First-principles data

LaIrIn4(0 0 1) (Pmma, orthorhombic), 7.4 Å slab | r2SCAN+SOC | mean density of states in a window of roughly ±0.2 eV centred on EF 0.613 states/eV per atom
Mg3Y3Zn2Al(10-10) (P-62m, hexagonal), 19.7 Å slab | HSE06 | mean density of states in a window of roughly ±0.2 eV centred on EF 0.572 states/eV per atom
SrCaPtAu, (110) film, about 8 Å thick, with Cu for the outermost Au | LDA (remark: doubtful) | mean density of states in a window of roughly ±0.2 eV centred on EF 0.435 states/eV per atom
Zr3Fe (P4/mmm, tetragonal) | HSE06 | mean density of states in a window of roughly ±0.2 eV centred on EF 0.817 states/eV per atom | spin polarisation in the vicinity of the Fermi level 2.81 % | maximum spin magnetic moment on a single atom 1.980 Bohr magnetons
MgScGa (P63/mmc, hexagonal) | HSE06 | mean density of states in a window of roughly ±0.2 eV centred on EF 0.157 states/eV per atom
Mg7InSn2 (I4/mmm), (100) surface, 9.6 Å film | LDA | mean density of states in a window of roughly ±0.2 eV centred on EF 0.331 states/eV per atom
Hf5MoN6(10-10) (P-62m, hexagonal), 9.2 Å slab | r2SCAN | mean density of states in a window of roughly ±0.2 eV centred on EF 0.411 states/eV per atom
Rh5Ge2Si (Pbam), (100) surface, 13.4 Å film | EV93 | mean density of states in a window of roughly ±0.2 eV centred on EF 0.654 states/eV per atom
BaAg2Sn2(1 0 0) (I4/mmm, tetragonal), 7.2 Å slab | r2SCAN+SOC | mean density of states in a window of roughly ±0.2 eV centred on EF 0.572 states/eV per atom
FePdNi3 (P-1, triclinic) | PBEsol | mean density of states in a window of roughly ±0.2 eV centred on EF 0.916 states/eV per atom | spin polarisation in the vicinity of the Fermi level -64.35 % | Hill-averaged shear modulus GH 90.41 GPa | Young's modulus (Voigt–Reuss–Hill average) 237.8 GPa | maximum spin magnetic moment on a single atom 2.858 Bohr magnetons | Poisson's ratio (Hill) 0.315
ScCoBN (P4/nmm), (100) surface, 9.9 Å film | r2SCAN | mean density of states in a window of roughly ±0.2 eV centred on EF 0.382 states/eV per atom
LaPtPdAl2 (P4/nmm, tetragonal) | TM | mean density of states in a window of roughly ±0.2 eV centred on EF 0.745 states/eV per atom
TiW3(1 1 0) (Fm-3m, cubic), 4.4 Å slab | PBEsol | mean density of states in a window of roughly ±0.2 eV centred on EF 1.101 states/eV per atom
Y6Sb5Se (C2/m), (010) surface, 6.4 Å film | r2SCAN+SOC | mean density of states in a window of roughly ±0.2 eV centred on EF 0.526 states/eV per atom
LiLaSn2(1 0 0) (Cmcm, orthorhombic), 11.3 Å slab | r2SCAN | mean density of states in a window of roughly ±0.2 eV centred on EF 0.401 states/eV per atom
Ni3AgSn2Sb(0 1 0) (Cm, monoclinic), 6.2 Å slab | r2SCAN | mean density of states in a window of roughly ±0.2 eV centred on EF 0.509 states/eV per atom
SrAg2GaS4, (100) film, about 10 Å thick (on the ordered crystal's own axes) | r2SCAN | mean density of states in a window of roughly ±0.2 eV centred on EF 0.424 states/eV per atom
MoNiAu2(1 1 0) (P4mm, tetragonal), 7.8 Å slab | PBEsol | mean density of states in a window of roughly ±0.2 eV centred on EF 0.724 states/eV per atom
Ta4Mo (R-3m), (0001) surface, 14.1 Å film | MS0 | mean density of states in a window of roughly ±0.2 eV centred on EF 1.169 states/eV per atom
Pt2Au3 (R-3m), (10-11) surface, 4.9 Å film | PBEsol | mean density of states in a window of roughly ±0.2 eV centred on EF 0.888 states/eV per atom
Rh4PtGa5(1 1 0) (P4/mmm, tetragonal), 4.1 Å slab | LDA (remark: doubtful) | mean density of states in a window of roughly ±0.2 eV centred on EF 0.525 states/eV per atom
Hf2Nb2CN3(1 1 0) (P2/m, monoclinic), 10.7 Å slab | HSE06 | mean density of states in a window of roughly ±0.2 eV centred on EF 0.244 states/eV per atom
Sc4Co2Cu(0001) (R-3m, rhombohedral), 14.1 Å slab | HSE06 | mean density of states in a window of roughly ±0.2 eV centred on EF 0.578 states/eV per atom
MgRu2Sn2(1 0 0) (P4/mbm, tetragonal), 3.7 Å slab | HSE06 (remark: doubtful) | mean density of states in a window of roughly ±0.2 eV centred on EF 0.426 states/eV per atom
MoFe2Pt3(1 1 0) (P4/mmm, tetragonal), 3.8 Å slab | PBEsol (remark: doubtful) | mean density of states in a window of roughly ±0.2 eV centred on EF 1.015 states/eV per atom
Hf2Zr2VN5(1 0 0) (C2/m, monoclinic), 13.7 Å slab | PBEsol | mean density of states in a window of roughly ±0.2 eV centred on EF 0.492 states/eV per atom | spin polarisation in the vicinity of the Fermi level -3.60 % | maximum spin magnetic moment on a single atom 0.902 Bohr magnetons
Nb3Ru4Cu(1 0 0) (I4/mmm, tetragonal), 11.0 Å slab | r2SCAN | mean density of states in a window of roughly ±0.2 eV centred on EF 0.576 states/eV per atom
Fe5Pt4Pd (P2/m) | HSE06 | mean density of states in a window of roughly ±0.2 eV centred on EF 0.398 states/eV per atom | spin polarisation in the vicinity of the Fermi level -44.31 % | maximum spin magnetic moment on a single atom 3.433 Bohr magnetons
Mg2Pd3Zn(1 0 1) (P4/mmm, tetragonal), 11.4 Å slab | r2SCAN (remark: doubtful) | mean density of states in a window of roughly ±0.2 eV centred on EF 0.328 states/eV per atom
PtAg2Cu3 (Pmmm) | rMS-RPBEl | mean density of states in a window of roughly ±0.2 eV centred on EF 0.314 states/eV per atom
MnGaGe (I4/mmm, tetragonal) | rVV10+SOC | mean density of states in a window of roughly ±0.2 eV centred on EF 0.543 states/eV per atom | maximum spin magnetic moment on a single atom 1.664 Bohr magnetons | maximum absolute m_orb over all atomic sites 0.021 Bohr magnetons; vs measured: MnGaGe (Cu2Sb type, P4/nmm): ordered moment = 1.66 μB (for Mn, M(I) site)
YNi4Sb2(1 0 0) (P42/mnm, tetragonal), 3.7 Å slab | optPBE-vdW | mean density of states in a window of roughly ±0.2 eV centred on EF 1.349 states/eV per atom